Calculated properties

1. Ca₂BiI (space group P4/mmm): DFT-r2SCAN (remark: without LO-TO splitting) ω_max(Γ) 178 cm-1
2. calcium metastannate (space group R-3), +1.5% shear deformation between [1-100] and [11-20]: M08-SO calculated E_g^dir 7.656 eV, median optical transition energy E_med 13.72 eV
3. CuTeBiSe (space group R3m): DFT-HSE06 (remark: doubtful: two programs disagree under PBEsol) calculated electronic band gap 1.14 eV
4. CdPb₂ZnO₄ (space group Imm2), 5 GPa: DFT (LDA) harmonic average of the effective mass of holes over crystal directions 0.866 m_0